Q: What does r2SCAN + a Boltzmann size-effect model give for Au3Hf [No. 59] ((101)-oriented top face, current direction [010], single-crystalline, specularity p = 0, a axis shorter than b) (remark: not checked against measurements; its bulk resistivity comes from a calculation that missed its lab check)?
A: The 295 K resistivity of a 5 nm-thick film is 23.1 uOhm cm, the 295 K resistivity of a 10 nm-thick film is 18.7 uOhm cm and the 295 K resistivity of a 20 nm-thick film is 16.4 uOhm cm.